Computed values

1. hexagonal AlTi2N [P6_3/mmc], migration of the Cl interstitial: PBEsol on rescaled r2SCAN geometries (remark: not checked against measurements) migration barrier for diffusion within the (001) plane (without zero-point energy) 1.32 eV, migration barrier for diffusion within the (001) plane (with zero-point energy from r2SCAN) 1.30 eV
2. tetragonal moly disilicide [I4/mmm], migration of the Cl interstitial, the diffusing chlorine pushes a host silicon atom off its site and takes its place along the way: r2SCAN+rVV10 on rescaled r2SCAN geometries (remark: not checked against measurements) migration barrier for diffusion within the (001) plane (without zero-point energy) 1.28 eV, migration barrier for diffusion within the (001) plane (with zero-point energy from r2SCAN) 1.25 eV